{"compound": "SiGeC₂", "space_group": "P-4m2", "method": "SCAN+rVV10", "E_mix (ref. SiC and GeC, both F-43m) [meV/atom]": 6.426}
{"compound": "Si₃GeC₄", "space_group": "P-43m", "method": "AM05", "E_mix (ref. SiC and GeC, both F-43m) [meV/atom]": 5.755}